First-principles data

a-InZnO (In:Zn = 1:3), O atom (bonded to 2 In and 2 Zn; 3.39 Å from the defect) at interstitial H (charge -1; as H on metal; nearest metals Zn at 1.8 Å, Zn at 1.9 Å, In at 2.1 Å, Zn at 2.9 Å and Zn at 3.0 Å)
functional: HSE06 on r2SCAN geometries
remark: such values missed their lab check; a learned potential made the glass; usually not the lowest form at this charge
C_Q (e²qQ/h) of ¹⁷O: 2.34 MHz

cubic boron phosphide, Co_B defect, defect charge +1, spin moment 1 μB, 1×10²⁰ defects per cm³, phonon-electron scattering not included
functional: PBEsol (partly with r2SCAN force constants) + T-matrix and Boltzmann transport
remark: the same calculation in r2SCAN missed its lab check on dopants that give free carriers; leaves out scattering by the defect's spin or reorientation; rough, as its spin state depends on the k-points
reduction in lattice thermal conductivity at 300 K: 80 %
Δ(1/κ) at 300 K: 8.1 m K/kW

bare Cu(111), Si atom (bonded to 3 H, and to 3 Cu of the surface) of intact adsorbed Si2H6, coverage 1.14 per nm²
functional: r2SCAN on r2SCAN+rVV10 geometries
remark: partly dissociated, with a bond stretched by over 18%; at best metastable, as a reacted form is lower
Si Bader charge (ground state): 1.74 e
net Bader charge of the core-ionized silicon atom, core-hole charge included: 0.64 e
Bader electron gain ΔN of the adsorbate in response to core ionization (overestimates the transferred charge): 1.07

pseudomorphic Al on W(100)
functional: r2SCAN+rVV10
biaxial misfit strain relative to the film's own fcc (100) plane (tensile positive): 12.1 %
misfit strain εm, bcc (100) reference at equal volume per atom (tensile positive): -0.2 %

amorphous Al2O3 with 7.2 OH per 100 Å² of surface, reaction O-[C4H12NSi]* + Mo(NtBu)2(NMe2)2 → O-Mo(NtBu)2(NMe2)* + [C4H12NSi]NMe2 (Mo(NtBu)2(NMe2)2 = bis(tert-butylimido)bis(dimethylamido)molybdenum) at a full inhibitor layer of bis(dimethylamino)dimethylsilane (bound by SiMe2(NMe2)2 + H* → SiC4H12N* + C2H7N; 1.8 per nm²), surface cell area 1.11 nm², p = 10 Pa
functional: transition-state theory on ωB97M-V//r2SCAN+rVV10
remark: not checked against measurements; a higher saddle may lie on the way; an unconfirmed saddle; crowded by its periodic images; one patch of a glass that a learned potential made; the separated products may be too high; the slab has a lower form; with estimated vibrations
log₁₀ of the net reaction rate per surface site (s⁻¹) at 150 °C, side reactions ignored: -35.9
log₁₀ of the net reaction rate per surface site (s⁻¹) at 250 °C, side reactions ignored: -30.2
log₁₀ of the net reaction rate per surface site (s⁻¹) at 350 °C, side reactions ignored: -26.4

a-Ta2O5, reaction Ta-O + H2 → Ta-H + H-O of one molecule with one Ta-O bond, transition structure for scission of a representative 2.02 Å bond in a 167° Ta–O–Ta bridge, target Ta bound to 6 O, departing O to 2 Ta
functional: r2SCAN+rVV10
remark: a learned potential made the glass; reducing the cations instead may be far more favourable; the attacked bond doesn't fully break; a higher saddle may lie on the way
imaginary wavenumber ν̃‡ with the spectator glass atoms fixed: 337 cm-1
Ta···O separation of the attacked centre and the leaving atom: 2.29 Å
internuclear distance r between the target tantalum and the molecule's hydrogen atom that attacks it: 1.80 Å
H···H distance (attacking atom of the molecule to transferred atom): 1.58 Å
internuclear distance r from the migrating H to the leaving-group O: 0.99 Å

reaction of Pt(CH2CHCH2)2 with Si2H6 to form Pt(CH2CHCH2)(SiH3) and SiH3CH2CHCH2 in the gas phase
functional: PBE0-D3(BJ)//ωB97X-D3(BJ)
remark: not checked against measurements
enthalpy change of the reaction at 298 K: 64.1 kJ mol⁻¹

180° ferroelectric domain wall parallel to (110) in the polar orthorhombic (Pca2_1) phase of Hf0.75Zr0.25O2, with the tetragonal pattern kept and the polar layers shifted by half a cell, cations ordered with one Zr in each 12-atom cell
functional: r2SCAN+rVV10
remark: not checked against measurements
calculated band gap Eg (of a single domain, on the supercell's k-mesh): 4.71 eV
calculated band gap Eg (with the walls, on the supercell's k-mesh): 4.59 eV
ΔEv (relative to single domain): 0.09 eV
conduction band minimum relative to that of a single domain: -0.02 eV

rhombohedral NiO (nickel oxide) (R-3m)
functional: RPBE//rev-vdW-DF2
remark: open d shells are described poorly without a U; only collinear orders in a small cell were searched
total magnetic moment per formula unit: 0.00 Bohr magnetons
largest atom-resolved magnetic moment: 1.38 Bohr magnetons
measured: ordered moment 2 μB (rhombohedral, for Ni, neutron diffraction)

HfO2(-111) (monoclinic, clean surface), ordered monolayer of the alcohol C8H18O (R-OH → RO* + H*, R = octyl, H* on a surface anion), 4.58 molecules/nm², 2 per cell
functional: optB88-vdW on rev-vdW-DF2 geometries
remark: not checked against measurements; protons moved, so the layer isn't quite the equation's product
monolayer formation energy per molecule from the uncoated substrate and the vapor (negative values favorable): -2.27 eV

amorphous Ga2O3, O atom (neighbours Ga at 1.83 Å (which has 4 O), Ga at 1.92 Å (3 O), Ga at 1.94 Å (4 O); 2.78 Å from the defect) at an O vacancy holding one H (charge 0; as H on metal; the missing O was bonded to 3 Ga; nearest metals Ga at 1.8 Å, Ga at 1.9 Å, Ga at 2.1 Å, Ga at 3.1 Å and Ga at 3.3 Å)
functional: DFT (r2SCAN)
remark: a learned potential made the glass; this form is never the stable one in HSE06
s-orbital spin population in the atom's PAW sphere: 0.004 electrons
α minus β p-electron population in the atom's PAW sphere: 0.034 electrons

fcc Ir(111) / 4 atomic planes of fcc Al(111) / fcc Ir(111) junction, listed from the bottom up, strained by up to 2.5%, close-packed rows parallel, the two leads twinned
functional: RPBE
remark: the same calculation in r2SCAN missed its lab check; an idealized interface; a layer is distorted or partly rebuilt
work of adhesion between the aluminum and the upper iridium: 4.32 J m-2

unmodified (-111) face of monoclinic-phase ZrO2, reaction Zr* + 2 BF3(g) → [2 B in Zr's place, with 2 F adsorbed]* + ZrF4(g) at a top Zr atom (originally bonded to 6 O), simulation cell with a 1.33 nm² cross-section parallel to the surface
functional: ωB97M-V//r2SCAN+rVV10
remark: not checked against measurements
conversion reaction energy: -2.20 eV

CH2C(O)O/Co(0001)
functional: r2SCAN+rVV10//rev-vdW-DF2
remark: the same calculation in rev-vdW-DF2 missed its lab check
formation energy taking CH4(g), H2O(g) and H2(g) as reference states: 2.38 eV

B at the coherent twin boundary of a Σ3 (111)[1-10] symmetric tilt bicrystal of fcc Ir, interstitial solute, 1.3×10¹⁴ atoms/cm²
functional: DFT (r2SCAN)
remark: the solute's site lies off the boundary plane
closest B-Ir approach: 2.05 Å
Bader charge on the boron solute: 0.39 e
solute-induced expansion normal to the boundary (relative to the clean boundary): 0.06 Å

an O vacancy near the interface of amorphous HfO2 on amorphous InGa3Zn2O8, 5.5 Å into the amorphous HfO2 from interface 2, total charge 0, reaction: the O vacancy + H2 → 2 H on its cations
functional: RPBE + transition-state theory with a kT/h prefactor
remark: one path at one site in one model; the H2 is bound to the site; may include a change elsewhere in the stack; more than one step, with one saddle converged; a lower spin state wasn't relaxed; not checked against measurements
decadic logarithm of the ZPVE-corrected rate constant of the reverse reaction in s⁻¹ at 125 °C: -9.3
decadic logarithm of the ZPVE-corrected rate constant of the reverse reaction in s⁻¹ at 400 °C: 0.0